Calculated properties

Q: What does DFT-HSE06 give for a pair made of a N self-interstitial and the H interstitial in wurtzite AlN (remark: H_i–N_i(-4) may not be converged)?
A: The net spin moment (charge -4) is 0 μB.

Task: estimate the DFT-r2SCAN result for the (010) surface of NaUP3O11 (P21/c) (ending in Na (out of NaO) over O (out of NaO), 2 O, O, O, P, PO, O, U, PO, 2 O, O, O, 2 O, PO, U, O, PO, P, O, O, 2 O, NaO, NaO and 2 O).
Answer: outer atoms move out from slab middle (Na) -0.40 Å